Computed values

## dissociative electron attachment to gas-phase TiF2(OH) yielding F⁻ and TiF(OH)
CCSD(T)//ωB97X-D3(BJ) results
remark: not checked against measurements
thermochemical threshold energy at 0 K: 3.14 eV

## amorphous mixed oxide of indium, gallium and zinc in the atomic proportions 1:2:1, H atom (neighbours Zn at 1.70 Å (which has 3 O), Zn at 1.71 Å (3 O); nearest O at 2.87 and 2.87 Å) at an O vacancy holding one H (charge +1; as H on metal; the missing O was bonded to 1 Ga and 3 Zn; nearest metals Zn at 1.7 Å, Zn at 1.9 Å, Zn at 2.1 Å, Ga at 2.7 Å and In at 3.5 Å)
HSE06 on r2SCAN geometries results
remark: such values missed their lab check, which had only other elements; a learned potential made the glass
quadrupole coupling C_Q of ²H: 0.050 MHz
field-gradient asymmetry η: 0.72

## solid Al(C9H18NO)(C7H13N)H2 (C9H18NO has SMILES CC1(C)CCCC(C)(C)N1[O-], C7H13N has SMILES C1CN2CCC1CC2), P21/m molecular crystal with 2 formula units in the primitive unit cell
rev-vdW-DF2 results
mean Al-O bond length: 1.774 Å
mean Al-N bond length: 2.020 Å
shortest intermolecular H-H contact: 2.04 Å
shortest intermolecular C-H contact: 2.73 Å
shortest intermolecular C-C contact: 3.44 Å

## β-Si3N4(0001) with 6.0 × 10¹⁴ OH/cm² and 6.0 × 10¹⁴ NH/cm², etch step (*N)2SiF2 + H2O(g) → (*N)SiF2(OH) + *NH (H2O breaking the Si-N back bond; once the site has reacted with 1 HF; the site also has a dative bond to *NH2), lateral cell size: 1.50 nm²
r2SCAN+rVV10 results
remark: not checked against measurements; other bonds change too; the surface is metastable, as it has a lower form
reaction energy (from the separated reactants to the product, at the best site found): -1.52 eV

## sapphire (aluminum oxide), (V_O + N_O) complex, charge -1, atom: O with 4 Al at 1.83 to 2.02 Å, 2.6 Å from the defect
HSE06 ΔSCF on r2SCAN geometries results
remark: such values missed their lab check
core-level O 1s binding-energy shift (relative to the perfect crystal): -0.67 eV

## rutile TiO2 with 2 Ga for Ti and 1 O vacancy in 8 formula units, lowest arrangement found, (110) film clamped to the lattice of RuO2, space group P1, the ideal rutile cell's axes a ≤ b
LDA results
remark: not checked against measurements; for one orientation of the dopants
lattice constant a: 4.453 Å
lattice constant b: 4.463 Å
lattice constant c: 3.078 Å
volume per formula unit: 30.55 Å³
largest deviation of a cell angle from 90°: 2.5 degrees

## wurtzite GaN (space group P63mc), Li on Ga's site, charge 0, Cs but nearly C3v symmetry, local vibrational mode: the 2nd highest of 5, mainly a stretch of N-Li, in a phonon gap
PBEsol at r2SCAN's lattice results
remark: its lab check passed, but had no case like this
harmonic wavenumber: 446 cm-1

## bixbyite In2O3 (space group Ia-3), Y on In's site, charge 0, on the In site with 6 O at 2.13 to 2.23 Å
r²SCAN results
Bader charge of In (one atom 5.1 Å from the defect's centre): 1.93 e

## bare W(110), surface W atom (bonded to 2 H and 10 W, and to 2 B of the adsorbate; 0.1 Å above the adsorbate-free surface's top heavy atom) beside reacted B2H6 (split into BH3 (on W), BH2 (on W) and H (on W)), coverage 0.88 per nm²
r2SCAN+rVV10 results
remark: other products may be lower
shortest bond length W-H: 1.89 Å
longest bond length W-H: 2.08 Å
shortest bond length W-W: 2.73 Å
longest bond length W-W: 3.19 Å
shortest bond length W-B (to the adsorbate): 2.37 Å
longest bond length W-B (to the adsorbate): 2.80 Å

## 3-atom Al cluster on TiN(111) capped by 1 ML NH occupying the N sites of the following layer, lowest total energy among the structures sampled, no cluster-surface reaction
RPBE results
remark: the same calculation in r2SCAN+rVV10 missed its lab check; an idealized termination
binding energy per atom against isolated adatoms (positive if bound): -0.20 eV
energy to detach one atom as an isolated adatom: -0.33 eV
energy per atom relative to the bulk metal: 0.52 eV
binding energy per atom against free atoms (positive if bound): 2.64 eV

## vacancy-compensated Ca-doped Pca2₁ ZrO2, Ca on 3.12% of cation sites and vacancies on 1.56% of O sites, (111) layer under equibiaxial strain of -2%, one Zr31CaO63 special quasi-random cell, domain-wall-free switching with interchange of spacer and polar sublayers
r2SCAN+rVV10 results
volume per cation site (at the transition state): 33.69 Å³
computed band gap (at the transition state): 4.0 eV

## Nb3AsTe3 (space group P6_3/m, #176)
r²SCAN results
lattice constant a: 10.487 Å
lattice constant c: 3.590 Å

## asymmetric 52.2° grain boundary (3 -4 0)/(2 -11 10) (Σ75) in CsCl-type RhAl
r2SCAN + Landauer transport results
remark: this method missed its lab check on pure metals' clean boundaries
specific resistance: 5.48 fΩ m²
mean electron reflection probability (incident from the (3 -4 0) grain): 69.6 %
mean electron reflection probability (incident from the (2 -11 10) grain): 69.5 %
Landauer conductance per area: 0.1271 ×10¹⁵ S/m²

## polar orthorhombic (Pca21) ZrO2 with Ge on 6.25% of the cation sites, stress-free, one quasi-random Zr30Ge2O64 cell, uniform polarization reversal with the polar and spacer layers swapping roles
HSE06 on r2SCAN+rVV10 geometries results
remark: not checked against measurements
switching barrier: 15.1 meV per formula unit

## the gas-phase reaction cyclo[C(CH2CH3)CH2CH2CH2CH] → cyclo[C(CH2CH3)CHCH2CHCH] + H2
RPBE//PBE0-D3(BJ) results
remark: the same calculation in ωB97M-V missed its lab check on main-group barriers
activation enthalpy at 298 K (one step): 217.1 kJ/mol

## bond cleavage in HCOOH* yielding HCOO* and H* on the (0001) facet of Ru after preadsorption of 1.3 C5H4Et per nm², periodic surface cell of 1.59 square nanometres
rev-vdW-DF2 results
remark: this method missed its lab check on clean surfaces' barriers; the clean surface's cell may differ in width
energy of the transition state less that on the clean surface, both relative to the gas: -0.08 eV